HSE06 on r2SCAN+rVV10 geometries predicts that tetragonal (P42/nmc) ZrO2 with Sc on 3.12% of the cation sites and Cl on 1.56% of the anion sites (stress-free, one quasi-random Zr31ScO63Cl cell) (remark: not checked against measurements) has a calculated band gap (counting any defect levels) of 5.53 eV. HSE06 on r2SCAN+rVV10 geometries predicts that antipolar orthorhombic (Pbca) Hf0.5Zr0.5O2 with Si on 3.12% of the cation sites and Ce on 3.12% of the cation sites (stress-free, one quasi-random Hf15Zr15SiCeO64 cell) (remark: not checked against measurements) has a calculated band gap (counting any defect levels) of 3.99 eV. HSE06 on r2SCAN+rVV10 geometries predicts that rock-salt GaN co-doped with 4.17 at.% Zn and 4.17 at.% Ge (cation basis) (stress-free, Ga₄₄Zn₂Ge₂N₄₈ SQS supercell, one configuration) (remark: this method missed its lab check) has a calculated band gap (counting any defect levels) of 1.59 eV. HSE06 on r2SCAN+rVV10 geometries predicts that an α-In₂Se₃-type monolayer of AlInSeTe₂ with Te-Al-Se-In-Te stacking from the bottom (relaxed from a polar starting structure with the fourfold-coordinated metal at the bottom and the sixfold-coordinated one on top) (remark: not checked against measurements) has a calculated band gap of 1.37 eV. r2SCAN meta-GGA gives monolayer TaOClBr in the NbOI₂ structure with alternating Cl and Br bridges and metal–metal dimers across the Cl bridges (after relaxation of an initially polar structure) (remark: not checked against measurements; it has no polar well; another form is lower than the polar one) a calculated band gap of 1.18 eV. HSE06 on r2SCAN+rVV10 geometries predicts that 16-formula-unit rock-salt MgO supercell with 2 Zr_Mg and 4 Li_Mg (minimum-energy configuration among those examined, no residual stress, sp. gr. C2/m) (remark: not checked against measurements) has a calculated band gap of 6.18 eV. HSE06 on r2SCAN+rVV10 geometries predicts that La/Y co-doped o-HfO₂ (nonpolar Pbcn, 3.12 cation% La, 3.12 cation% Y, 1.56% of O sites vacant for charge compensation) (stress-free, Hf₃₀LaYO₆₃ SQS supercell, one configuration) (remark: not checked against measurements) has a calculated band gap (counting any defect levels) of 5.05 eV. HSE06 on r2SCAN+rVV10 geometries gives monoclinic (P21/c) Hf0.5Zr0.5O2 with La on 6.25% of the cation sites and Ta on 6.25% of the cation sites (clamped to the polar phase's (001) plane at +2% biaxial strain, in its own lowest orientation, one quasi-random Hf14Zr14La2Ta2O64 cell) (remark: not checked against measurements) a calculated band gap (counting any defect levels) of 5.16 eV. HSE06 on r2SCAN+rVV10 geometries gives wurtzite-type AlN with zinc substituted on 8.33% and titanium on 8.33% of the cation sites (+1% biaxially strained (0001) film, disorder represented by a single Al₄₀Zn₄Ti₄N₄₈ SQS, concerted polarization flip through the flat-layered hexagonal structure) a calculated band gap (at the transition state) of 2.33 eV. DD-PBE0 on r2SCAN+rVV10 geometries gives (Bi, Li) co-doped BaZrO₃ perovskite (1 Bi and 1 Li on Ba sites per 8 f.u.) (minimum-energy configuration among those examined, no residual stress, sp. gr. P4mm) (remark: not checked against measurements) a calculated band gap of 5.26 eV. HSE06 on r2SCAN+rVV10 geometries gives the alpha-PbO₂-type polymorph of TiO₂ with 1 zinc and 2 tantalum co-substituted for titanium in every 16 formula units (energetically preferred among sampled configurations, mechanically free, C2 structure) (remark: not checked against measurements; the α-PbO2-type cell's phonons weren't tested) a calculated band gap of 4.30 eV. HSE06 on r2SCAN+rVV10 geometries predicts that polar orthorhombic (Pca21) HfO₂ with Sc on 3.12% of the cation sites and H on 1.56% of the anion sites (zero stress, single Hf₃₁ScO₆₃H SQS, homogeneous polarization switching via Pbcm, O ions crossing the cation planes) has a calculated band gap (at the transition state) of 5.91 eV. HSE06 on r2SCAN+rVV10 geometries predicts that monoclinic (P21/c) Hf₀.₅Zr₀.₅O₂ with Y on 3.12% of cation sites and H on 1.56% of anion sites (stress-free, Zr₁₆Hf₁₅YO₆₃H SQS supercell, one configuration) (remark: not checked against measurements) has a calculated band gap (counting any defect levels) of 5.43 eV. r2SCAN+rVV10 gives rock-salt Al₀.₇₅Sc₀.₂₅N co-doped with 8.33 at.% Mg and 8.33 at.% Ti (cation basis) (stress-free, Al₂₈Sc₁₂Ti₄Mg₄N₄₈ SQS supercell, one configuration) (remark: the same calculation in HSE06 missed its lab check) a calculated band gap (counting any defect levels) of 1.11 eV. DD-PBE0 on r2SCAN+rVV10 geometries gives SrZrO₃ (perovskite, 8 f.u. cell, 1 Sc in place of Zr, 1 F in place of O) (energetically preferred among sampled configurations, mechanically free, P1 structure) (remark: not checked against measurements) a calculated band gap of 5.79 eV. HSE06 hybrid DFT gives monoclinic HfO₂ (P21/c) alloyed with Ba and Nb at 6.25% and 12.5% of the metal sites, respectively (stress-free, Hf₂₆Nb₄Ba₂O₆₄ SQS supercell, one configuration) (remark: not checked against measurements) a calculated band gap (counting any defect levels) of 4.38 eV. HSE06 on r2SCAN+rVV10 geometries gives polar orthorhombic (Pca21) Hf₀.₅Zr₀.₅O₂ with Eu on 18.8% of the cation sites and compensating vacancies on 4.69% of the O sites (stress-free, Hf₁₃Zr₁₃Eu₆O₆₁ SQS supercell, one configuration) (remark: not checked against measurements; the polar phase is strongly distorted; a more distorted form of the stress-free polar phase is lower; 4f levels left out) a calculated band gap (counting any defect levels) of 5.30 eV. HSE06 on r2SCAN+rVV10 geometries predicts that polar orthorhombic (Pca21) ZrO₂ with Gd on 12.5% of the cation sites and compensating vacancies on 3.12% of the O sites (coherent with the (111) plane of the polar phase at 0% biaxial strain, in its own most stable orientation, one SQS supercell (Zr₂₈Gd₄O₆₂)) (remark: not checked against measurements; 4f levels left out) has a calculated band gap (counting any defect levels) of 5.01 eV. HSE06 on r2SCAN+rVV10 geometries gives an antiparallel MgCl₂/PtS₂ heterobilayer with AbC BaC stacking (MgCl₂ on top) (atomic planes listed from the bottom, A/B/C for anions, layers strained to share one in-plane unit cell) (remark: not checked against measurements) a calculated band gap of 2.63 eV. DD-PBE0 on r2SCAN+rVV10 geometries gives anatase TiO₂:Y,W (2 Y and 1 W at Ti sites, 16-formula-unit cell) (energetically preferred among sampled configurations, mechanically free, P1 structure) (remark: not checked against measurements) a calculated band gap of 3.66 eV. HSE06 on r2SCAN+rVV10 geometries gives P42/nmc-phase Hf₀.₅Zr₀.₅O₂ whose cation sites are 6.25% Li and whose O sites are 4.69% vacant, the vacancies compensating the dopant (stress-free, Hf₁₅Zr₁₅Li₂O₆₁ SQS supercell, one configuration) (remark: not checked against measurements; the tetragonal cell is distorted, and is tetragonal only on average; nearer to cubic than to tetragonal) a calculated band gap (counting any defect levels) of 5.54 eV. optB86b-vdW predicts that a van der Waals bilayer of MoSSe in AbA BcB registry with the Se sides of its two Se-Mo-S layers facing each other (+2% equibiaxial strain, bottom-up stacking notation, uppercase anions) (remark: not checked against measurements) has a calculated band gap of 1.04 eV. HSE06 on r2SCAN+rVV10 geometries predicts that wurtzite-type ZnO with lithium substituted on 16.7% and aluminum on 16.7% of the cation sites (zero external stress, single Zn₃₂Li₈Al₈O₄₈ SQS cell, lowest-lying free (unconstrained) switching path found, 48-f.u. cell) has a calculated band gap (at the transition state) of 2.69 eV. HSE06 on r2SCAN+rVV10 geometries gives wurtzite-type AlN with gallium substituted on 8.33% and lanthanum on 8.33% of the cation sites (zero external stress, single Al₄₀Ga₄La₄N₄₈ SQS cell, lowest-lying free (unconstrained) switching path found, 48-f.u. cell) a calculated band gap (at the transition state) of 3.57 eV.